crystal; system; theory; remark; result
amorphous TiO2 network; one N2 molecule; r2SCAN on r2SCAN+rVV10 geometries; "not checked against measurements; a learned potential made the glass"; dissolution energy at the most favourable site (referenced to the free gas, negative for binding, 5-cell median) 1.43 eV
amorphous La2Si2O7 network; one Kr atom; r2SCAN+rVV10; "not checked against measurements; a learned potential made the glass; in some cells counted from a lower form of the glass"; "dissolution energy at the most favourable site (referenced to the free gas, negative for binding, 5-cell median) 0.37 eV; energy of solution from the free gas into the most stable site, zero-point energy included (negative if bound, median of 5 simulation cells) 0.39 eV"
amorphous GeS2 network; one Xe atom; PBE0-D3(BJ) on r2SCAN+rVV10 geometries; "not checked against measurements; a learned potential made the glass"; dissolution energy at the most favourable site (referenced to the free gas, negative for binding, 5-cell median) -0.28 eV
amorphous Y2Si2O7 network; one H2 molecule; r2SCAN+rVV10; "not checked against measurements; a learned potential made the glass"; "dissolution energy at the most favourable site (referenced to the free gas, negative for binding, 5-cell median) -0.10 eV; energy of solution from the free gas into the most stable site, zero-point energy included (negative if bound, median of 5 simulation cells) 0.02 eV"